Simulation summary

Within CCSD(T)//ωB97X-D3(BJ), the homogeneous gas reaction in which SnCl2 and BBr3 swap ligands to yield SnBrCl and BBr2Cl (remark: not checked against measurements) is found to have a reaction enthalpy at 298 K of -20.3 kJ/mol.

the gas-phase ligand exchange RuCl2(CO)3 + SiH3N(CH3)2 → Ru(N(CH3)2)Cl(CO)3 + SiH3Cl was studied in PBE0-D3(BJ)//ωB97X-D3(BJ) (remark: not checked against measurements), where its reaction enthalpy at 298 K equals -5.4 kJ/mol.

Within r2SCAN-D4//ωB97X-D3(BJ), the protolytic elimination of HF from SiF4 + HBr to form SiBrF3 in the gas phase is found to have a reaction enthalpy at 298 K of 67.5 kJ/mol.

Within ωB97M-V//ωB97X-D3(BJ), the formation of PtH(CH3)3(CO) from Pt(CH3)2(CO) and CH4 by gas-phase oxidative addition (remark: this method missed its lab check on transition metals' reaction enthalpies; a species has a lower, rearranged form) is found to have a reaction enthalpy at 298 K of 122.7 kJ/mol, a Gibbs energy of reaction at 100 °C and 1 bar of 175.2 kJ/mol, a Gibbs energy of reaction at 200 °C and 1 bar of 189.5 kJ/mol, a Gibbs energy of reaction at 300 °C and 1 bar of 203.5 kJ/mol and a Gibbs energy of reaction at 400 °C and 1 bar of 217.4 kJ/mol.

the gas-phase ligand exchange CuI + BCl3 → CuCl + BCl2I was studied in r2SCAN-D4//ωB97X-D3(BJ) (remark: not checked against measurements), where its reaction enthalpy at 298 K equals 70.1 kJ/mol.

the gas-phase oxidative addition MoCl4 + H2S → MoH(SH)Cl4 was studied in r2SCAN-D4//ωB97X-D3(BJ) (remark: the same calculation in ωB97M-V missed its lab check on transition metals' reaction enthalpies; a species has a lower, rearranged form; the bond is only partly broken in the product), where its reaction enthalpy at 298 K equals 78.3 kJ/mol.

Within CCSD(T)//ωB97X-D3(BJ), the gas-phase ligand exchange Pt(CH3)2(CO)2 + GeH4 → PtH(CH3)(CO)2 + GeH3CH3 (remark: not checked against measurements) is found to have a reaction enthalpy at 298 K of -25.7 kJ/mol.

Within PBE0-D3(BJ)//ωB97X-D3(BJ), the gas-phase ligand substitution of RuF5 with SiH3N(CH3)2, giving Ru(N(CH3)2)F4 and releasing SiH3F (remark: not checked against measurements) is found to have a reaction enthalpy at 298 K of -220.1 kJ/mol.

Hf(N(CH3)2)4(g) + N2H4(g) → Hf(N(CH3)2)3(NH2NH)(g) + HN(CH3)2(g) was studied in ωB97M-V//ωB97X-D3(BJ) (remark: this method missed its lab check on transition metals' reaction enthalpies), where its reaction enthalpy at 298 K equals -29.1 kJ/mol, its Gibbs energy of reaction at 100 °C and 1 bar equals -32.7 kJ/mol, its Gibbs energy of reaction at 200 °C and 1 bar equals -34.5 kJ/mol, its Gibbs energy of reaction at 300 °C and 1 bar equals -36.4 kJ/mol and its Gibbs energy of reaction at 400 °C and 1 bar equals -38.5 kJ/mol.

the gas-phase protolysis SiH2(N(CH3)2)(OCH3) + CH3OH → SiH(N(CH3)2)(OCH3)2 + H2 was studied in r2SCAN-D4//ωB97X-D3(BJ), where its reaction enthalpy at 298 K equals -115.3 kJ/mol.

the gas-phase oxidative addition Rh(hfac)(CO) + CH4 → RhH(hfac)(CH3)(CO) (hfac: hexafluoroacetylacetonate) was studied in PW6B95-D3(BJ)//ωB97X-D3(BJ) (remark: the same calculation in ωB97M-V missed its lab check on transition metals' reaction enthalpies; a species has a lower, rearranged form), where its reaction enthalpy at 298 K equals -25.5 kJ/mol.

the gas-phase oxidative addition Rh(hfac)(CO)2 + NH3 → RhH(hfac)(NH2)(CO)2 (hfac: hexafluoroacetylacetonate) was studied in r2SCAN-D4//ωB97X-D3(BJ) (remark: the same calculation in ωB97M-V missed its lab check on transition metals' reaction enthalpies), where its reaction enthalpy at 298 K equals 90.5 kJ/mol.

Within CCSD(T)//ωB97X-D3(BJ), the protolytic elimination of HCl from SiClI3 + HI to form SiI4 in the gas phase is found to have a reaction enthalpy at 298 K of 9.1 kJ/mol.

Within ωB97M(2)//PBE0-D3(BJ), the gas-phase reaction CH2CCHNH2 → CHCCHNH2 + H (remark: not checked against measurements) is found to have a reaction enthalpy at 298 K of 353.9 kJ/mol.